DFT results

When a substitutional arsenic impurity at the sulfur site (site 5 of 6) in ordered ZnS$_{0.75}$Te$_{0.25}$ (space group No. 8) (1 in every 12 substituted) is calculated with PBEsol (remark: doubtful), the cell spin magnetic moment is 0.339 μB and the maximum local spin moment is 0.091 μB.